[PBEsol] Zr4MnFeZn2 (space group Pmma), superlattice period 2 + 2: reflectivity at 589 nm = 55.71 %, optical constant n at 589 nm = 3.391, optical constant k at λ = 589 nm = 3.368, optical constant n at 193 nm = 1.162, optical constant k at λ = 193 nm = 2.222